crystal & space group & functional & result \\
\hline
FePS & P21/c & B1WC & calculated direct band gap 1.801 eV \\
triclinic Ag$_2$TaPO$_6$ & P$\bar{1}$, no. 2 & GW (G0W0@r2SCAN) & calculated electronic band gap 4.08 eV \\